DFT results

Calculations on the reaction cyclo[CCHCHCHCHCH]* → CHCHCHCHCCH* on N/Ti-terminated TiN(100) with rev-vdW-DF2 (remark: this method missed its lab check) yield an activation energy from the adsorbed reactant of 2.80 eV.